Calculated properties

HISS gives the neutral Hf vacancy (V<sub>Hf</sub>) (site 2 of 3) in a sheet of Hf<sub>3</sub>TiS<sub>5</sub>Se<sub>3</sub> (36-atom supercell) (remark: doubtful) a CBM depth below vacuum of 4.91 eV.

MGGAC predicts that trigonal RbGeO<sub>6</sub>I(11-20) surface (space group P312, No. 149) (film 5.1 angstroms in thickness) has a CBM depth below vacuum of 3.99 eV.

hybrid DFT (HSE06) predicts that a (100) film of Rb2NbO3F (about 10 Å thick, with Na for the outermost Rb) has a CBM depth below vacuum of 3.33 eV.

HSE12 gives trigonal EuAl<sub>2</sub>Ge<sub>2</sub>(11-20) surface (space group P-3m1, No. 164) (film 8.4 angstroms in thickness) (remark: doubtful) a CBM depth below vacuum of 3.27 eV.